Calculated properties

With EAM (force field), we obtain for CoCuAl (F-43m) a wavenumber of the lowest-lying optical phonon at the Brillouin zone centre (negative if imaginary) of 204.3 cm⁻¹.
With SevenNet-0 (machine-learned potential), we obtain for cobalt tetraboride (CoB4) (Pnnm) a wavenumber of the lowest-lying optical phonon at the Brillouin zone centre (negative if imaginary) of 92.53 cm⁻¹.